First-principles data

ZrTi5MoN7 (R3m) by DFT (PBEsol) -> density of states within about 0.4 eV of the Fermi level 0.431 states/eV per atom
Sn3Pb4S7 (Imm2) by PET-OMat-S (machine-learned potential) (remark: without LO-TO splitting) -> top optical phonon 222 cm⁻¹
Ru2YP2 (P4/nmm) by DFT (r2SCAN) -> density of states within about 0.2 eV of the Fermi level 0.498 states/eV per atom
P2O5 (P6_3/mmc) by SOGGA11 -> mean electron mass 0.64 electron masses
IrLiTlCl6 (P312) by MACE-MPA-0 (machine-learned potential) (remark: doubtful: it relaxed to a cell whose proportions differ from the given one's by over 8%) -> lowest optical phonon at the zone centre (negative if imaginary) 34.40 cm⁻¹
NbTaSe5 (P4/nmm) by DFT (PBEsol) -> density 5.560 g/cm³, mean distance to the nearest neighbour 2.381 Å, lattice constant a 8.896 Å, lattice constant c 5.047 Å, mean distance from the Se site to its first shell of neighbours 2.455 Å
SnZnSe2 (I-42d) by hybrid DFT (HSE06) -> calculated smallest direct gap 1.390 eV
TiSi2-type Al2Ru, (001)-plane biaxial strain: -2% by optB86b-vdW -> volume 13.5 Å³ per atom